crystal  system  functional  remark  segregation energy from a substitutional site in bulk Rh (negative if bound) [eV]
Cu-doped Σ3 (112)[1-10] symmetric tilt grain boundary of fcc Rh  solute replacing Rh at 1.4 Å from the GB plane, coverage of 1 atom per 0.71 nm²  r2SCAN meta-GGA  this method missed its lab check  -0.15